Calculated properties

PBEsol+U run on MoRuIrO6 (space group P3m1), biaxially strained by -0.5% in the (0001) plane finished: density of states within about 0.2 eV of the Fermi energy = 0.269 states/eV per atom, spin polarization around the Fermi energy = 5.87 %, largest atomic spin magnetic moment = 1.883 μB
AM05 run on ScTiP2 (space group R-3m), 20 GPa finished: density of states within about 0.2 eV of the Fermi energy = 0.443 states/eV per atom, mean magnitude of the group velocity on the Fermi surface = 4.931 10⁵ m/s
rMS-RPBEl run on Pd8TeS (space group P-4), biaxially strained by -1.6% in the (001) plane finished: density of states within about 0.2 eV of the Fermi energy = 0.466 states/eV per atom
PBEsol run on CSi2 (space group Imm2) finished: density of states within about 0.2 eV of the Fermi energy = 0.135 states/eV per atom
SCAN run on PdAuIn2 (space group Fm-3m) finished: density of states within about 0.2 eV of the Fermi energy = 0.245 states/eV per atom, mean magnitude of the group velocity on the Fermi surface = 11.27 10⁵ m/s
LDA run on Ge3S2Se4 (space group P3m1) finished: density of states within about 0.2 eV of the Fermi energy = 0.237 states/eV per atom
TM run on Ta2CoAl3 (space group R-3m), under uniaxial strain of +0.5% in the [11-20] direction finished: density of states within about 0.2 eV of the Fermi energy = 0.782 states/eV per atom, strain energy = 0.326 meV/atom, applied uniaxial stress (σ > 0 for tension) = 1.519 GPa
r2SCAN run on TaWSe2Te2 (space group P3m1), biaxially strained by +0.5% in the (0001) plane finished: density of states within about 0.2 eV of the Fermi energy = 0.476 states/eV per atom
HSE06 run on BaLa2Se3 (space group P-3m1), +1.2% [11-20]/[0001] shear strain finished: density of states within about 0.2 eV of the Fermi energy = 0.313 states/eV per atom, strain energy = 0.646 meV/atom, shearing stress (τ) = 0.567 GPa
WC run on Al3InSe4 (space group Pm-3m), under uniaxial strain of -0.8% in the [110] direction (remark: doubtful) finished: density of states within about 0.2 eV of the Fermi energy = 0.492 states/eV per atom
SOGGA run on AuGeP (space group P3m1) finished: density of states within about 0.2 eV of the Fermi energy = 0.391 states/eV per atom, mean magnitude of the group velocity on the Fermi surface = 9.759 10⁵ m/s
HSE06 run on CaPd2P2 (space group P4/mmm) finished: density of states within about 0.2 eV of the Fermi energy = 0.265 states/eV per atom, VRH shear modulus G = 45.93 GPa, VRH Young's modulus = 121.2 GPa, elastic constant C11 = 178.9 GPa, elastic constant C12 = 76.46 GPa, elastic constant C13 = 67.53 GPa
HSE06 run on CrB-type MoB, biaxially strained by -0.8% in the (001) plane finished: density of states within about 0.2 eV of the Fermi energy = 0.331 states/eV per atom, mean magnitude of the group velocity on the Fermi surface = 7.622 10⁵ m/s, strain energy = 2.793 meV/atom, direction-averaged in-plane stress σ_ip (positive for tension) = -5.722 GPa
PBEsol run on V4GaGe (space group P4/mmm), (001) plane strained biaxially by +2%, remaining dimensions unchanged finished: density of states within about 0.2 eV of the Fermi energy = 0.814 states/eV per atom, strain energy = 13.76 meV/atom, direction-averaged in-plane stress σ_ip (positive for tension) = 7.780 GPa
LDA run on Cr3Si (space group Fm-3m), under uniaxial strain of +0.8% in the [001] direction (remark: doubtful: the run may have ended in a false, metastable or unconverged electronic or spin state) finished: density of states within about 0.2 eV of the Fermi energy = 1.062 states/eV per atom, mean magnitude of the group velocity on the Fermi surface = 2.721 10⁵ m/s, largest atomic spin magnetic moment = 0.000 μB
WC run on ZrCu2Ga2 (space group I4/mmm) finished: density of states within about 0.2 eV of the Fermi energy = 0.433 states/eV per atom